Calculated properties

Q: What does WC give for CoCu in No. 187 (at a pressure of 2 GPa) (remark: doubtful: it includes the strain energy of another functional's geometry)?
A: The enthalpy relative to the P3m1 structure is 93.78 meV/atom.